Computed values

P substituting for S (next to 2 Sn and 1 Ti) in TiSn3S8 (space group R-3m) (1 in 16) was studied in LDA (remark: doubtful), where its total magnetization of the cell equals 0.000 μ_B and its maximum atom-resolved spin moment equals 0.000 μ_B.